Calculated properties

Cd4 S5 Zn1 (No. 44), (100) face, 4.0 Å film; HSE06; E_surf 0.32 J/m²
Au1 Ga1 Pd2 Sc4 (No. 166), (101̄0) face, 5.4 Å film; HSE06 (remark: doubtful: it includes the strain energy of another functional's geometry); E_surf 1.42 J/m²
Cd6 S1 Se5 (No. 157), (101̄0) face, 19.2 Å film; Stillinger-Weber (force field); E_surf 0.79 J/m²
Al3 Cu1 Ni4 (No. 123), (110) face, 6.1 Å film; HSE06 (remark: doubtful: it includes the strain energy of another functional's geometry); E_surf 1.70 J/m²
Co1 P1 S1 (No. 14), (010) face, 13.4 Å film; SG4 (remark: doubtful: it includes the strain energy of another functional's geometry); E_surf 1.68 J/m²
wurtzite CdO, (112̄0) face, 14.5 Å film; MS-PBEl (remark: doubtful: it includes the strain energy of another functional's geometry); E_surf 0.74 J/m² [experimental value: CdO (Fm-3m): mean surface energy = 0.5 J/m² (rough surface enthalpy from heat of dissolution of powder, heat of solution calorimetry)]
Cu1 Fe1 Pd3 (No. 63), (001) face, 7.7 Å film; PBEsol; E_surf 2.01 J/m²
Ag2 Hg1 Se3 Si1 Te1 (No. 8), (010) face, 4.2 Å film; r2SCAN; E_surf 0.29 J/m²
Pu (No. 70), (010) face, 6.9 Å film; PBEsol; E_surf 2.43 J/m²
Cs3IrH6 (Fm-3m), (110) surface, 9.5 Å film; TM (remark: doubtful: it includes the strain energy of another functional's geometry); E_surf 0.39 J/m²
Ga1 Sb1 (No. 119), (100) face, 8.2 Å film; r2SCAN; E_surf 0.44 J/m²
Ag1 Zn2 Zr1 (No. 225), (110) face, 9.0 Å film; r2SCAN; E_surf 1.38 J/m²
In3 P1 Sb2 (No. 8), (010) face, 20.1 Å film; WC (remark: doubtful: it includes the strain energy of another functional's geometry); E_surf 0.51 J/m²
Ag2 Au3 In2 (No. 2), (001) face, 19.8 Å film; PBEsol; E_surf 0.90 J/m²
Br2 O1 Rb4 (No. 139), (100) face, 10.8 Å film; PBEsol+D3 (remark: doubtful: it includes the strain energy of another functional's geometry); E_surf 0.30 J/m²
Ga2 N1 Ta4 (No. 55), (100) face, 10.8 Å film; PBEsol; E_surf 2.85 J/m²